CsCl-type ruthenium aluminide, (1 1 0) facet, 10.5 Å film | DFT-PBE | density of states within about 0.2 eV of the Fermi level 0.936 states/eV per atom
IrAsI (P3m1), freestanding sheet, 2 layers | DFT-PBE | density of states within about 0.2 eV of the Fermi level 0.630 states/eV per atom
In2GaTe2Se (P3m1), (11-20) surface, 8.4 Å film | DFT-PBEsol | density of states within about 0.2 eV of the Fermi level 0.236 states/eV per atom
Os4Cd3Si3 (C2/m), (100) surface, 21.0 Å film | DFT-PBEsol | density of states within about 0.2 eV of the Fermi level 0.762 states/eV per atom
C11b tungsten disilicide | AM05 | density of states within about 0.2 eV of the Fermi level 0.084 states/eV per atom
ZrTiSi4 (F222) | DFT (LDA) | density of states within about 0.2 eV of the Fermi level 0.361 states/eV per atom
TaMoS4 (Pmmn), freestanding sheet, 1 layer | r²SCAN+rVV10 | density of states within about 0.2 eV of the Fermi level 0.374 states/eV per atom
TiHfCN (R3m), (11-20) facet, 9.4 Å film | DFT-PBEsol | density of states within about 0.2 eV of the Fermi level 0.393 states/eV per atom